Computed values

O4SiTi (No. 13) / DFT-PBEsol / a-axis length 5.159 angstrom / length of lattice vector b 5.176 angstrom / lattice parameter c 5.126 angstrom / ρ 3.905 g/cm³ / average nearest-neighbour interatomic distance 1.812 angstrom / β (conventional cell) 119.6 deg